| formula | system | theory | remark | energy of the pre-reaction complex relative to the gas-phase molecule and the bare glass [eV] |
|---|---|---|---|---|
| a-SiOCN (11 at.% H, Si40O40N18C10H14 supercell) | reaction Si-C + H2 → Si-H + H-C of one molecule with one Si-C bond, at one 1.98 Å bond picked for a low transition state, with the attacked Si bonded to 2 O, 1 N and 1 C, and the leaving C to 2 H and 2 Si at angles of 97°, 109° and 140° to the bond | r²SCAN on r²SCAN+rVV10 geometries | not checked against measurements; the glass is a bond-switching model | -0.02 |
| hydrogenated amorphous silicon carbonitride (SiCN:H) with 39% H (modelled as Si36N22C28H54) | reaction Si-N + H2S → Si-SH + H-N of one molecule with one Si-N bond, at one 1.79 Å bond picked for a low product, with the attacked Si bonded to 4 N, and the leaving N to 3 Si at angles of 112° and 127° to the bond | r²SCAN on r²SCAN+rVV10 geometries | not checked against measurements; the glass is a bond-switching model | -0.12 |
| amorphous Si3N4 | reaction Si-N + H2 → Si-H + H-N of one molecule with one Si-N bond, at one 1.74 Å bond picked as typical, with the attacked Si bonded to 4 N, and the leaving N to 3 Si at angles of 93° and 145° to the bond | PBE0-D3(BJ) on r²SCAN+rVV10 geometries | not checked against measurements; a learned potential made the glass | 1.07 |
| Si30C10O55H30 model of organosilicate glass (SiCOH) with a methyl-to-silicon ratio of 1:3 | reaction Si-CH3 + HCl → Si-Cl + CH4 of one molecule with one Si-CH3 bond, 1.84 Å bond selected for a low-energy activated complex, first shell of 3 O and 1 C for the attacked Si, 3 H and 1 Si for the leaving C, Si–C–neighbor angles 110°, 111°, 112° | PBE0-D3(BJ) on r²SCAN+rVV10 geometries | not checked against measurements; the glass is a bond-switching model | -0.40 |
| Si52N56H16 model of Si-rich a-SiN:H with 13% hydrogen content | reaction Si-Si + H2O → Si-OH + H-Si of one molecule with one Si-Si bond, for a typical Si–Si bond of 2.58 Å, with 3 N and 1 Si neighbors on the attacked atom and 3 N and 1 Si on the leaving atom, whose other bonds make angles of 100°, 117° and 123° with this bond | r²SCAN+rVV10 | not checked against measurements; the glass is a bond-switching model | 0.19 |
| amorphous SiN:H network in which H makes up 20% of the atoms (Si44N62H26 cell) | reaction Si-H + H2S → Si-SH + H2 of one molecule with one Si-H bond, one site selected for low TS energy, d(Si–H) = 1.48 Å, attacked Si with 1 H and 3 N neighbors, leaving H with 1 Si | PBE0-D3(BJ) on r²SCAN+rVV10 geometries | not checked against measurements; the glass is a bond-switching model | -0.87 |
| PSG with a 1:8 P:Si atomic ratio (modeled as Si32P4O74) | reaction P=O + NH3 → P(NH2)-OH of one molecule with one P=O bond, for a typical P=O bond of 1.46 Å, d(P–O) = 1.46, 1.55, 1.57, 1.57 Å at the attacked P, doubly bonded O coordinated to 1 P | r²SCAN+rVV10 | not checked against measurements; the glass is a bond-switching model; other bonds change too | -0.62 |
| fluorine-doped silicate glass (SiOF) with 7 at% F (Si36F8O68 supercell) | reaction Si-O + H2 → Si-H + H-O of one molecule with one Si-O bond, attack on Si bonded to 4 O, cleaving one typical 1.62 Å bond to O that bridges 2 Si at 150° | r²SCAN on r²SCAN+rVV10 geometries | not checked against measurements; the glass is a bond-switching model | -0.05 |
| hydrogenated amorphous silicon carbonitride (SiCN:H) with 21% H (modelled as Si46N32C26H28) | reaction Si-H + H2O → Si-OH + H2 of one molecule with one Si-H bond, at one 1.49 Å bond picked for a low transition state and for a low product, with the attacked Si bonded to 1 H and 3 N, and the leaving H to 1 Si | rev-vdW-DF2 on r²SCAN+rVV10 geometries | not checked against measurements; the glass is a bond-switching model; this glass's gap and easiest reactions may be those of defects | -0.65 |
| borophosphosilicate glass with three B and two P to 14 Si (modelled as Si28B6P4O75) | reaction P-O + H2O → P-OH + H-O of one molecule with one P-O bond, at one 1.56 Å bond picked as typical, with the attacked P bonded to 4 O, and the leaving O to 1 P and 1 Si at an angle of 151° to the bond | r²SCAN on r²SCAN+rVV10 geometries | not checked against measurements; the glass is a bond-switching model; other bonds change too | -0.78 |
| a-SiBCN (8 at.% H, Si28B24N54C8H10 supercell) | reaction Si-N + NH3 → Si-NH2 + H-N of one molecule with one Si-N bond, attack at Si bearing 3 N and 1 C, one 1.67 Å bond chosen as representative, leaving N attached to 3 Si with its other bonds 124° and 140° from it | PBE0-D3(BJ) on r²SCAN+rVV10 geometries | not checked against measurements; the glass is a bond-switching model; this glass's gap and easiest reactions may be those of defects | 2.49 |
| SiO2 (amorphous) | reaction Si-O + HF → Si-F + H-O of one molecule with one Si-O bond, attack on Si bonded to 4 O, cleaving one typical 1.63 Å bond to O that bridges 2 Si at 128° | rev-vdW-DF2 on r²SCAN+rVV10 geometries | not checked against measurements; a learned potential made the glass | -0.35 |
| organosilicate glass (SiCOH) with two methyl groups to three Si (modelled as Si27C18O45H54) | reaction Si-O + HCl → Si-Cl + H-O of one molecule with one Si-O bond, at one 1.62 Å bond picked as typical, with the attacked Si bonded to 3 O and 1 C, and the leaving O to 2 Si at an angle of 150° to the bond | r²SCAN+rVV10 | not checked against measurements; the glass is a bond-switching model | -0.40 |
| amorphous Si2N2O | reaction Si-N + H2 → Si-H + H-N of one molecule with one Si-N bond, at one 1.75 Å bond picked as typical, with the attacked Si bonded to 1 O and 3 N, and the leaving N to 3 Si at angles of 119° and 132° to the bond | rev-vdW-DF2 on r²SCAN+rVV10 geometries | not checked against measurements; a learned potential made the glass | 0.47 |
| HfSiO4 (amorphous) | reaction Hf-O + HCl → Hf-Cl + H-O of one molecule with one Hf-O bond, for a single typical 2.16 Å bond, target Hf 7-fold coordinated by O, leaving O attached to 1 Si and 2 Hf at 91° and 137° to the bond | r²SCAN on r²SCAN+rVV10 geometries | not checked against measurements; a learned potential made the glass; the search is unsure in glasses with a metal | 0.32 |
| Na2Si2O5 (amorphous) | reaction Si-O + H2O → Si-OH + H-O of one molecule with one Si-O bond, for cleavage of an individual 1.57 Å Si–O bond chosen for a low-lying transition state, target Si bearing 4 O, departing O shared by 1 Si and 3 Na at 92°, 100° and 147° to that bond | PBE0-D3(BJ) on r²SCAN+rVV10 geometries | not checked against measurements; a learned potential made the glass; other bonds change too; the search is unsure in glasses with a metal | -0.64 |
| amorphous SiO2 with one OH group per six Si atoms (Si36O75H6 model) | reaction Si-O + H2O → Si-OH + H-O of one molecule with one Si-O bond, attack on Si bonded to 4 O, cleaving one typical 1.61 Å bond to O that bridges 2 Si at 171° | PBE0-D3(BJ) on r²SCAN+rVV10 geometries | not checked against measurements; the glass is a bond-switching model | -0.32 |
| a-Si:H with C_H = 10 at.% (simulation cell: H12Si108) | reaction Si-H + HF → Si-F + H2 of one molecule with one Si-H bond, at one 1.49 Å bond picked for a low transition state, with the attacked Si bonded to H at 1.49, H at 1.49, Si at 2.30 and Si at 2.30 Å, and the leaving H to Si at 1.49 Å, the 1st of 2 such | PBE0-D3(BJ) on r²SCAN+rVV10 geometries | not checked against measurements; a learned potential made the glass; some cells of the glass have a lower form | -0.33 |
| hydrogenated amorphous carbon (a-C:H) with 36% H (modelled as C96H54) | reaction C=C + H2O → C(OH)-CH of one molecule with one C=C bond, at one 1.33 Å bond picked as typical, with the attacked C bonded to 3 C, and the double bond's other C to 3 C at angles of 108° and 125° to the bond | rev-vdW-DF2 on r²SCAN+rVV10 geometries | not checked against measurements; the glass is a bond-switching model | -0.06 |
| CaMgSi2O6 (amorphous) | reaction Si-O + H2O → Si-OH + H-O of one molecule with one Si-O bond, at a representative 1.68 Å Si–O bond, with the attacked Si coordinated by 4 O, and the leaving O by 2 Si and 1 Ca at 89° and 124° to that bond | PBE0-D3(BJ) on r²SCAN+rVV10 geometries | not checked against measurements; a learned potential made the glass; other bonds change too; the search is unsure in glasses with a metal; includes a lasting rearrangement of the glass | 0.54 |
| amorphous organosilicate dielectric (SiCOH) with a CH2 bridge fraction of 0.25 (model composition Si32C16O48H32) | reaction Si-O + HCl → Si-Cl + H-O of one molecule with one Si-O bond, attack on Si bonded to 4 O, cleaving one typical 1.62 Å bond to O that bridges 2 Si at 144° | r²SCAN+rVV10 | not checked against measurements; the glass is a bond-switching model | -0.34 |
| Si42C10O64 model of amorphous silicon oxycarbide containing 9 at.% carbon and no hydrogen | reaction Si-O + HCl → Si-Cl + H-O of one molecule with one Si-O bond, at one 1.68 Å bond selected for a low product energy, attacked Si coordinated by 3 O and 1 C, leaving O by 2 Si, Si–O–Si angle 125° | r²SCAN on r²SCAN+rVV10 geometries | not checked against measurements; the glass is a bond-switching model | -0.23 |
| non-crystalline SiC hydrogenated to 42 at.% H (cell formula Si40C44H60) | reaction Si-Si + HCl → Si-Cl + H-Si of one molecule with one Si-Si bond, at one 2.49 Å bond picked for a low product, with the attacked Si bonded to 1 H, 2 C and 1 Si, and the leaving Si to 3 C and 1 Si at angles of 98°, 107° and 135° to the bond | r²SCAN+rVV10 | not checked against measurements; the glass is a bond-switching model | 0.29 |
| Y2Si2O7 (amorphous) | reaction Si-O + H2O → Si-OH + H-O of one molecule with one Si-O bond, at one 1.7 Å bond selected for low product energy, attacked Si coordinated by 4 O, leaving O by 2 Si and 1 Y, its other bonds at 128° and 139° to the breaking bond | r²SCAN on r²SCAN+rVV10 geometries | not checked against measurements; a learned potential made the glass; other bonds change too; the search is unsure in glasses with a metal | -0.06 |